DFT results

compound  symmetry  method  result
Y6Mg23Ga  Fm-3m, no. 225  DFT (r2SCAN)  mean net atomic charge of Y from Bader analysis 1.37 e; mean net atomic charge of Mg from Bader analysis -0.25 e; mean net atomic charge of Ga from Bader analysis -2.39 e
BaAg2SiTe3Se  P1, no. 1  r2SCAN+rVV10  volume per atom 30.0 Å3/atom
Li3YBi2Se6  C2/m, no. 12  DFT (r2SCAN)  mean net atomic charge of Li from Bader analysis 0.91 e; mean net atomic charge of Y from Bader analysis 1.97 e; mean net atomic charge of Bi from Bader analysis 1.19 e; mean net atomic charge of Se from Bader analysis -1.18 e
RbHg2Cl5  P2_1/m, no. 11  r2SCAN+rVV10  calculated spin-orbit-corrected direct band-gap energy 2.88 eV
NaLiPdF5  C2/c, no. 15  DFT (r2SCAN)  net magnetization 0.00 μB/atom
TaNi6Al  P63/mmc  DFT (r2SCAN)  E_form -0.40 eV atom⁻¹
Ca2Rh2ZnAl  Ibam  DFT (r2SCAN)  mean net atomic charge of Ca from Bader analysis 1.32 e; mean net atomic charge of Rh from Bader analysis -2.22 e; mean net atomic charge of Zn from Bader analysis 0.08 e; mean net atomic charge of Al from Bader analysis 1.73 e
MnCuGa  P6_3/mmc, no. 194  DFT (r2SCAN)  ⟨V_Bader⟩(Mn) 12.1 Å^3; ⟨V_Bader⟩(Cu) 14.0 Å^3; ⟨V_Bader⟩(Ga) 15.1 Å^3